DFT results

Within hybrid DFT (HSE06), a Na atom occupying an Ag lattice site (Na(Ag)) in tetragonal Ag2InSnTe4 (I-42m, no. 121) (1 in 8) is found to have an average DOS within approximately ±0.4 eV of the Fermi level of 0.247 states/eV per atom.
Within r²SCAN+rVV10, a neutral O interstitial defect (O(i)) in rhombohedral CoPt2Ni2 (R3m, no. 160) (35-atom cell) is found to have an average DOS within approximately ±0.4 eV of the Fermi level of 0.912 states/eV per atom, a DOS spin polarization near EF of -54.88 %, a net spin magnetisation per cell of 29.41 μ_B and a maximum local spin moment of 2.120 μ_B.
hexagonal Hf6NiPd5Ga6 (P-6, no. 174) (middle pair) was studied in r²SCAN+rVV10, where its average DOS within approximately ±0.4 eV of the Fermi level equals 0.366 states/eV per atom and its pair association energy (negative favors association) equals -0.019 eV.
orthorhombic La3YBiSb3 (Amm2, no. 38) was studied in hybrid DFT (HSE06), where its average DOS within approximately ±0.4 eV of the Fermi level equals 0.093 states/eV per atom.